Calculations on the (1 1 0) facet of CaIn$_{3}$Bi$_{2}$ (C2/c, No. 15) (film thickness 11.2 Å) with HISS (remark: doubtful: it includes the strain energy of another functional's geometry) yield a surface energy of 0.2 J/m².
Calculations on the (001) surface of Pd4As (P-421c) (11.3 Å film) with HSEsol (remark: doubtful: it includes the strain energy of another functional's geometry) yield a surface energy of 1.7 J/m².
Calculations on the (110) surface of Hf2Au3Cu (P4mm) (7.4 Å film) with r²SCAN+rVV10 yield a surface energy of 1.6 J/m².
With PET-MAD-S 1.6 (machine-learned potential), we obtain for the (101) surface of Cd2GeSe4 (I-42m) (21.0 Å film) a surface energy of 0.3 J/m².
Calculations on the (0001) facet of Ca$_{2}$Pd$_{6}$Sn (P$\bar{3}$m1, No. 164) (film thickness 17.9 Å) with r²SCAN+D3(BJ)+SOC yield a surface energy of 1.3 J/m².
With LDA, we obtain for a CaMnNiP₂(1 0 0) slab (I4̄m2, No. 119) (3.8-Å-thick slab) a surface energy of 1.8 J/m².
Calculations on the (0 1 0) facet of LaO$_{2}$ (Amm2, No. 38) (film thickness 5.6 Å) with r2SCAN yield a surface energy of 1.2 J/m².
With PET-OMat-S (machine-learned potential), we obtain for the (1 0 1) facet of scheelite-type YVO$_{4}$ (film thickness 4.6 Å) a surface energy of 0.6 J/m².
With PBEsol, we obtain for the (11$\bar{2}$0) facet of BaGa$_{5}$ (P6/mmm, No. 191) (film thickness 9.1 Å) a surface energy of 0.6 J/m².
Calculations on the (11$\bar{2}$0) facet of GaAlAsSb (R3m, No. 160) (film thickness 8.4 Å) with PBEsol yield a surface energy of 0.6 J/m².
Calculations on the (110) surface of Ta2VFe (Fm-3m) (4.3 Å film) with r2SCAN yield a surface energy of 2.7 J/m².
Calculations on the (10$\bar{1}$1) facet of In$_{6}$Al$_{7}$ (R$\bar{3}$m, No. 166) (film thickness 4.8 Å) with mBEEF (remark: doubtful: it includes the strain energy of another functional's geometry) yield a surface energy of 0.6 J/m².
Calculations on the (10$\bar{1}$0) facet of Y$_{2}$FeCo$_{3}$ (P6$_{3}$/mmc, No. 194) (film thickness 13.2 Å) with HSE06 (remark: doubtful: it includes the strain energy of another functional's geometry) yield a surface energy of 0.9 J/m².
With PET-OMat-S (machine-learned potential), we obtain for the (001) surface of Mn3Fe4 (I4/mmm) (9.8 Å film) a surface energy of 2.3 J/m².
With HSE06, we obtain for the (1 0 0) facet of Pt$_{4}$Si (P4/nmm, No. 129) (film thickness 7.9 Å) (remark: doubtful: it includes the strain energy of another functional's geometry) a surface energy of 1.8 J/m².
With LDA, we obtain for the (0 1 0) facet of CsAsH (C2/m, No. 12) (film thickness 14.1 Å) (remark: doubtful: it includes the strain energy of another functional's geometry) a surface energy of 0.5 J/m².
With WC, we obtain for the (1 0 0) facet of SrSnS$_{2}$ (Pmn2$_{1}$, No. 31) (film thickness 4.1 Å) (remark: doubtful: it includes the strain energy of another functional's geometry) a surface energy of 0.5 J/m².
Calculations on the (1 0 0) facet of SrAu$_{2}$Al$_{2}$ (P4/nmm, No. 129) (film thickness 6.7 Å) with r2SCAN yield a surface energy of 1.0 J/m².
With LDA, we obtain for the (1 0 0) facet of SrCaTe$_{4}$ (P4/nbm, No. 125) (film thickness 13.7 Å) (remark: doubtful: it includes the strain energy of another functional's geometry) a surface energy of 0.6 J/m².
With r2SCAN, we obtain for the (10$\bar{1}$0) facet of CoPt$_{2}$ (P$\bar{6}$2m, No. 189) (film thickness 12.6 Å) a surface energy of 1.8 J/m².
Calculations on the (0 0 1) facet of Au$_{5}$Ag$_{6}$Zn (Immm, No. 71) (film thickness 6.0 Å) with BEEF-vdW (remark: doubtful: it includes the strain energy of another functional's geometry) yield a surface energy of 0.8 J/m².
With HISS, we obtain for the (100) surface of Cu2MnSiS4 (I-42m) (13.2 Å film) (remark: doubtful: it includes the strain energy of another functional's geometry) a surface energy of 1.3 J/m².
Calculations on the (010) surface of BaPtAuBi2 (P21/m) (9.8 Å film) with PET-OMAD-S (machine-learned potential) yield a surface energy of 0.5 J/m².
Calculations on the (1 0 1) facet of Zr$_{2}$N$_{2}$O (I4/mmm, No. 139) (film thickness 7.5 Å) with HSE06 yield a surface energy of 1.0 J/m².